DFT results

[r2SCAN+rVV10] C4H17N2O12P3Zn2 in Pc, #7: shear modulus = 15.5 GPa, elastic modulus (E) = 40.8 GPa, Poisson ratio (ν) = 0.32, density = 2.36 g/cm3, inverse volume compressibility = 34.6 GPa, Ranganathan–Ostoja-Starzewski anisotropy index = 0.74
[r2SCAN+rVV10] LaY2Sb3 in P-3m1, #164: shear modulus = 37.6 GPa, elastic modulus (E) = 94.0 GPa, Poisson ratio (ν) = 0.25, density = 6.04 g/cm3, inverse volume compressibility = 62.6 GPa, Ranganathan–Ostoja-Starzewski anisotropy index = 1.3
[r²SCAN] HfTi2Ir2In3 in Amm2, #38: shear modulus = 71.4 GPa, elastic modulus (E) = 184 GPa, Poisson ratio (ν) = 0.29, density = 11.3 g/cm3, inverse volume compressibility = 146 GPa, Ranganathan–Ostoja-Starzewski anisotropy index = 0.11
[r2SCAN+rVV10] CsMgI3 in P63/mmc: shear modulus = 4.7 GPa, elastic modulus (E) = 12.7 GPa, Poisson ratio (ν) = 0.36, density = 4.46 g/cm3, inverse volume compressibility = 15.3 GPa, Ranganathan–Ostoja-Starzewski anisotropy index = 15